Computed values

Q: What does ωB97X-D3(BJ) give for gaseous CdI⁻ (singlet, anion of: cadmium monoiodide)?
A: The interatomic distance d(Cd-I) is 3.043 angstrom.